compound, symmetry, theory, formation energy per atom [eV atom⁻¹]
LaCeGeSi, Amm2, r²SCAN, -0.8
monoclinic Pd3PtBi4, Cm, r²SCAN, -0.2
Sc2NiGe2, C2/m, r²SCAN, -0.9
trigonal MoFeGaC, P-3m1, r²SCAN, 0.0
tetragonal LaNiPdSnAs, P4/nmm, r²SCAN, -0.9
cubic LaMg2Al, F-43m, r²SCAN, -0.2
tetragonal CaY8, I4/mmm, r²SCAN, 0.1
cubic Li2IrIn, F-43m, r²SCAN, -0.3